DFT results

formula & case & theory & remark & binding energy of CH$_3$ at the defect relative to a free CH$_3$ radical (positive if bound), same charge 0 before and after [eV] \\
\hline
O dangling bond (backed by one Si) with added CH3 near the interface of SiO2 on Si(001) (model 2) & 3.8 angstroms inside the SiO$_2$ (amorphous) from interface 2 & DFT-HSE06 & one site in one model; the site was built around H, so may be tight; a lower structure may be missing; not checked against measurements & 3.44 \\